DFT results

At the PBEsol level, MgAl2Se4 (space group P-42m) shows a static permittivity of 8.
At the PBEsol level, BaAg2HfSeS3 (space group P1) (remark: doubtful) shows a static permittivity of 15.